DFT results

| Formula | Symmetry | Theory | Result |
|---|---|---|---|
| PdInGa2 | Cmcm | r2SCAN | mean Pd Bader volume 19.5 Å³; mean In Bader volume 19.2 Å³; mean Ga Bader volume 16.8 Å³ |
| Mo15S19 | P63/m | r2SCAN | mean Mo Bader volume 13.4 Å³; mean S Bader volume 25.0 Å³ |
| Ti3NiPd3As4 | Pm | r2SCAN | mean Ti Bader volume 10.4 Å³; mean Ni Bader volume 12.9 Å³; mean Pd Bader volume 17.9 Å³; mean As Bader volume 20.0 Å³ |
| Pt9AuSn2 | P4/mmm | r2SCAN | mean Pt Bader volume 16.8 Å³; mean Au Bader volume 15.9 Å³; mean Sn Bader volume 13.3 Å³ |
| AgZn2GaSe4 | Pm | r2SCAN | mean Ag Bader volume 22.8 Å³; mean Zn Bader volume 15.0 Å³; mean Ga Bader volume 15.3 Å³; mean Se Bader volume 31.0 Å³ |
| K3Cu8Se6 | C2/m | r2SCAN | mean K Bader volume 21.2 Å³; mean Cu Bader volume 13.3 Å³; mean Se Bader volume 29.1 Å³ |
| AgBiSeF2 | Cmcm | r2SCAN | mean Ag Bader volume 31.3 Å³; mean Bi Bader volume 19.8 Å³; mean Se Bader volume 27.9 Å³; mean F Bader volume 14.4 Å³ |
| MgCu8Ga3 | P3m1 | r2SCAN | mean Mg Bader volume 5.6 Å³; mean Cu Bader volume 13.2 Å³; mean Ga Bader volume 15.7 Å³ |
| Rb2Pb3Br8 | C2/m | r2SCAN+rVV10 | mean Rb Bader volume 29.0 Å³; mean Pb Bader volume 25.5 Å³; mean Br Bader volume 43.1 Å³ |
| Au8Al2Sn | C2/m | r2SCAN | mean Au Bader volume 20.8 Å³; mean Al Bader volume 6.2 Å³; mean Sn Bader volume 19.0 Å³ |
| K4SbBr | C2/c | r2SCAN+rVV10 | mean K Bader volume 27.3 Å³; mean Sb Bader volume 88.9 Å³; mean Br Bader volume 52.7 Å³ |
| K2CuMnS4 | Fddd | r2SCAN | mean K Bader volume 21.5 Å³; mean Cu Bader volume 13.4 Å³; mean Mn Bader volume 10.2 Å³; mean S Bader volume 31.9 Å³ |
| TiPd4Sn | C2/m | r2SCAN | mean Ti Bader volume 9.7 Å³; mean Pd Bader volume 17.1 Å³; mean Sn Bader volume 16.8 Å³ |
| Ba3CaF8 | I4/mmm | r2SCAN | mean Ba Bader volume 23.8 Å³; mean Ca Bader volume 12.3 Å³; mean F Bader volume 16.0 Å³ |
| Zr6FeZn5 | Immm | r2SCAN | mean Zr Bader volume 16.4 Å³; mean Fe Bader volume 20.1 Å³; mean Zn Bader volume 19.7 Å³ |
| Tl2Ni3PtS6 | P-3m1 | r2SCAN | mean Tl Bader volume 28.5 Å³; mean Ni Bader volume 11.3 Å³; mean Pt Bader volume 16.6 Å³; mean S Bader volume 22.8 Å³ |
| La2Rh4AuAs3 | P-4m2 | r2SCAN | mean La Bader volume 20.6 Å³; mean Rh Bader volume 18.6 Å³; mean Au Bader volume 19.9 Å³; mean As Bader volume 18.0 Å³ |
| Zr3Ru2Cu | P4/mmm | r2SCAN | mean Zr Bader volume 13.8 Å³; mean Ru Bader volume 21.9 Å³; mean Cu Bader volume 18.6 Å³ |
| C22H20F4I2N4O2 | P-1 | r2SCAN+rVV10 | mean C Bader volume 9.4 Å³; mean H Bader volume 5.9 Å³; mean O Bader volume 17.9 Å³; mean N Bader volume 13.9 Å³; mean I Bader volume 40.6 Å³; mean F Bader volume 14.9 Å³ |
| AgGa2AsSe2 | I-4m2 | r2SCAN+rVV10 | mean Ag Bader volume 23.3 Å³; mean Ga Bader volume 15.6 Å³; mean As Bader volume 28.2 Å³; mean Se Bader volume 30.2 Å³ |
| AgGaOS | P21/c | r2SCAN | mean Ag Bader volume 19.4 Å³; mean Ga Bader volume 10.6 Å³; mean O Bader volume 16.6 Å³; mean S Bader volume 26.7 Å³ |
| RbTl2ZnCl5 | I4/mcm | r2SCAN+rVV10 | mean Rb Bader volume 27.3 Å³; mean Tl Bader volume 28.9 Å³; mean Zn Bader volume 12.1 Å³; mean Cl Bader volume 30.4 Å³ |
| CuNi2TeO6 | P1 | r2SCAN+U | mean Cu Bader volume 9.2 Å³; mean Ni Bader volume 8.9 Å³; mean Te Bader volume 8.7 Å³; mean O Bader volume 11.6 Å³ |
| Ba2CaRhO6 | Fm-3m | r2SCAN | mean Ba Bader volume 22.8 Å³; mean Ca Bader volume 10.6 Å³; mean Rh Bader volume 9.3 Å³; mean O Bader volume 13.3 Å³ |
| VNiIr2 | P4/mmm | r2SCAN | mean V Bader volume 8.5 Å³; mean Ni Bader volume 10.2 Å³; mean Ir Bader volume 16.5 Å³ |
| Ba2EuReO6 | I4/m | r2SCAN | mean Ba Bader volume 23.3 Å³; mean Eu Bader volume 15.3 Å³; mean Re Bader volume 9.6 Å³; mean O Bader volume 13.6 Å³ |
| SrAu2F8 | Pnnm | r2SCAN | mean Sr Bader volume 17.0 Å³; mean Au Bader volume 18.7 Å³; mean F Bader volume 15.6 Å³ |
| Cu5Si2S7 | Cc | r2SCAN | mean Cu Bader volume 13.3 Å³; mean Si Bader volume 6.3 Å³; mean S Bader volume 23.6 Å³ |
| Mg8Zn2In | Immm | r2SCAN | mean Mg Bader volume 9.1 Å³; mean Zn Bader volume 48.7 Å³; mean In Bader volume 59.0 Å³ |
| ZnSn2F6 | C2/m | r2SCAN+rVV10 | mean Zn Bader volume 9.1 Å³; mean Sn Bader volume 20.0 Å³; mean F Bader volume 13.3 Å³ |
| Mg4RuIrGe2 | P-6m2 | r2SCAN | mean Mg Bader volume 6.5 Å³; mean Ru Bader volume 34.2 Å³; mean Ir Bader volume 35.5 Å³; mean Ge Bader volume 21.7 Å³ |
| Sr2MnPd3Sb4 | P-4m2 | r2SCAN | mean Sr Bader volume 19.8 Å³; mean Mn Bader volume 16.0 Å³; mean Pd Bader volume 23.1 Å³; mean Sb Bader volume 28.2 Å³ |